{"formula": "the reaction RhCp(CO)2* → Rh(cyclo[CCHCHCHCH])(CO)2* + H* on Rh(100)", "xc": "optB88-vdW//rev-vdW-DF2", "remark": "the same calculation in rev-vdW-DF2 missed its lab check; an adsorbate's ring lies on the surface, and has nearly left its metal", "activation barrier from the adsorbed reactant [eV]": 0.53}
{"formula": "CCCC(CF2)O on the Al/Cu-terminated η2-CuAl(001) surface, with a the longest and b the shortest cell axis", "xc": "rev-vdW-DF2", "net Bader charge on the adsorbate [e]": -3.10, "work function change on adsorption (one adsorbate per 1.23 nm²) [eV]": 0.75, "highest harmonic wavenumber of the adsorbate [cm-1]": 1686}